Computed values

gaseous Al(iPr)3, name: triisopropylaluminium by ωB97M-V//ωB97X-D3(BJ) → C(2p) character of the hole left by vertical ionisation 67 %, H(1s) character of the hole left by vertical ionisation 16 %, Al(3p) character of the hole left by vertical ionisation 11 %, root-mean-square radius of the orbital emptied on vertical ionisation 2.2 Å
gaseous C2F4, name: tetrafluoroethylene by ωB97M-V//ωB97X-D3(BJ) → C(2p) character of the hole left by vertical ionisation 54 %, F(2p) character of the hole left by vertical ionisation 37 %, share of the vertical-ionization hole orbital not accounted for by the isolated atoms' occupied shells 8 %, root-mean-square radius of the orbital emptied on vertical ionisation 1.4 Å
gaseous GaPhCl2, name: dichloro(phenyl)gallium by ωB97M-V//ωB97X-D3(BJ) → C(2p) character of the hole left by vertical ionisation 98 %, root-mean-square radius of the orbital emptied on vertical ionisation 1.8 Å
gaseous TaEtCl4, name: tetrachloro(ethyl)tantalum by ωB97M-V//ωB97X-D3(BJ) → C(2p) character of the hole left by vertical ionisation 46 %, Cl(3p) character of the hole left by vertical ionisation 22 %, Ta(5d) character of the hole left by vertical ionisation 16 %, H(1s) character of the hole left by vertical ionisation 10 %, root-mean-square radius of the orbital emptied on vertical ionisation 2.0 Å
gaseous BeMe2, name: dimethylberyllium by ωB97M-V//ωB97X-D3(BJ) → C(2p) character of the hole left by vertical ionisation 84 %, C(2s) character of the hole left by vertical ionisation 6 %, share of the vertical-ionization hole orbital not accounted for by the isolated atoms' occupied shells 7 %, root-mean-square radius of the orbital emptied on vertical ionisation 1.8 Å
gaseous YMe3, name: trimethylyttrium by ωB97M-V//ωB97X-D3(BJ) → C(2p) character of the hole left by vertical ionisation 76 %, Y(4d) character of the hole left by vertical ionisation 10 %, C(2s) character of the hole left by vertical ionisation 6 %, share of the vertical-ionization hole orbital not accounted for by the isolated atoms' occupied shells 4 %, root-mean-square radius of the orbital emptied on vertical ionisation 2.1 Å
gaseous CBrI, name: bromoiodomethylene by ωB97M-V//ωB97X-D3(BJ) → C(2p) character of the hole left by vertical ionisation 36 %, I(5p) character of the hole left by vertical ionisation 26 %, Br(4p) character of the hole left by vertical ionisation 19 %, C(2s) character of the hole left by vertical ionisation 17 %, root-mean-square radius of the orbital emptied on vertical ionisation 1.9 Å
gaseous SiMe3(tBu), name: (tert-butyl)trimethylsilane by ωB97M-V//ωB97X-D3(BJ) → C(2p) character of the hole left by vertical ionisation 61 %, H(1s) character of the hole left by vertical ionisation 19 %, Si(3p) character of the hole left by vertical ionisation 16 %, root-mean-square radius of the orbital emptied on vertical ionisation 2.0 Å
gaseous GaMe2(iPr), name: isopropyldimethylgallium by ωB97M-V//ωB97X-D3(BJ) → C(2p) character of the hole left by vertical ionisation 67 %, H(1s) character of the hole left by vertical ionisation 15 %, Ga(4p) character of the hole left by vertical ionisation 11 %, root-mean-square radius of the orbital emptied on vertical ionisation 2.0 Å
gaseous CH2I, name: iodomethyl radical by ωB97M-V//ωB97X-D3(BJ) → C(2p) character of the hole left by vertical ionisation 68 %, I(5p) character of the hole left by vertical ionisation 30 %, root-mean-square radius of the orbital emptied on vertical ionisation 1.6 Å
gaseous BMe2(OSiH3), name: dimethyl(siloxy)borane by ωB97M-V//ωB97X-D3(BJ) → C(2p) character of the hole left by vertical ionisation 44 %, O(2p) character of the hole left by vertical ionisation 30 %, H(1s) character of the hole left by vertical ionisation 11 %, B(2p) character of the hole left by vertical ionisation 8 %, root-mean-square radius of the orbital emptied on vertical ionisation 1.9 Å
gaseous ZrCpCl3, name: trichloro(cyclopentadienyl)zirconium by ωB97M-V//ωB97X-D3(BJ) → C(2p) character of the hole left by vertical ionisation 72 %, Cl(3p) character of the hole left by vertical ionisation 19 %, Zr(4d) character of the hole left by vertical ionisation 6 %, root-mean-square radius of the orbital emptied on vertical ionisation 2.1 Å
gaseous SnH3Me, name: trihydrido(methyl)tin by ωB97M-V//ωB97X-D3(BJ) → C(2p) character of the hole left by vertical ionisation 54 %, Sn(5p) character of the hole left by vertical ionisation 24 %, H(1s) character of the hole left by vertical ionisation 18 %, root-mean-square radius of the orbital emptied on vertical ionisation 1.7 Å
gaseous GaCl2(OSiMe3), name: dichloro(trimethylsiloxo)gallium by ωB97M-V//ωB97X-D3(BJ) → C(2p) character of the hole left by vertical ionisation 53 %, O(2p) character of the hole left by vertical ionisation 25 %, Si(3p) character of the hole left by vertical ionisation 8 %, H(1s) character of the hole left by vertical ionisation 6 %, root-mean-square radius of the orbital emptied on vertical ionisation 1.9 Å
gaseous NiMe2, name: dimethylnickel by ωB97M-V//ωB97X-D3(BJ) (remark: a ground state's spin is unsure; spin-contaminated) → C(2p) character of the hole left by vertical ionisation 81 %, Ni(3d) character of the hole left by vertical ionisation 6 %, C(2s) character of the hole left by vertical ionisation 6 %, share of the vertical-ionization hole orbital not accounted for by the isolated atoms' occupied shells 5 %, root-mean-square radius of the orbital emptied on vertical ionisation 2.0 Å
gaseous CClBrI, name: bromochloroiodomethyl radical by ωB97M-V//ωB97X-D3(BJ) → C(2p) character of the hole left by vertical ionisation 47 %, I(5p) character of the hole left by vertical ionisation 17 %, Br(4p) character of the hole left by vertical ionisation 15 %, Cl(3p) character of the hole left by vertical ionisation 14 %, share of the vertical-ionization hole orbital not accounted for by the isolated atoms' occupied shells 4 %, root-mean-square radius of the orbital emptied on vertical ionisation 1.9 Å